First-principles data

- gaseous GeI3, name: triiodogermyl radical: ωB97X-D3(BJ) harmonic wavenumber (mode 1 of 6 in ascending order) 61 cm-1, harmonic wavenumber (mode 2 of 6 in ascending order) 62 cm-1, harmonic wavenumber (mode 3 of 6 in ascending order) 91 cm-1, harmonic wavenumber (mode 4 of 6 in ascending order) 211 cm-1, harmonic wavenumber (mode 5 of 6 in ascending order) 284 cm-1, harmonic wavenumber (mode 6 of 6 in ascending order) 284 cm-1
- bare TiN(100), Si atom (in C3H9Si; bonded to 3 C, and to N of the surface) of the adsorbed product of the step SiMe3Cl → SiMe3* + Cl*, coverage 0.86 per nm²: r2SCAN on r2SCAN+rVV10 geometries (remark: the product may have lower forms) Bader charge of Si (ground state) 2.83 e, Bader charge of Si (with the core hole, counting its charge) 2.07 e, adsorbate's gain of Bader electrons with the core hole (which overstates the charge transfer) 0.65
- cubic AgAuCd<sub>2</sub> in No. 225, at the r2SCAN equilibrium geometry: PBEsol + Boltzmann transport with a constant mean free path (remark: not checked against measurements; the lattice has imaginary phonons at 295 K in one or more functionals) transverse orbital magnetoresistance Δρ/ρ (averaged over three axes, with field times mean free path at 100 T nm) 0.63 %, transverse orbital magnetoresistance Δρ/ρ (averaged over three axes, with field times mean free path at 1000 T nm) 22 %, longitudinal orbital magnetoresistance Δρ/ρ (averaged over three axes, with field times mean free path at 100 T nm) 0.38 %, longitudinal orbital magnetoresistance Δρ/ρ (averaged over three axes, with field times mean free path at 1000 T nm) 13 %
- (La,Gd):ZrO<sub>2</sub>, tetragonal P42/nmc, 3.12% La plus 3.12% Gd cation-site substitution with compensating vacancies on 1.56% of O sites, zero stress, one Zr<sub>30</sub>LaGdO<sub>63</sub> special quasirandom structure (SQS): DFT-LDA (remark: not checked against measurements) shortest edge of the pseudocubic cell 5.058 Å, middle edge of the pseudocubic cell 5.063 Å, longest edge of the pseudocubic cell 5.122 Å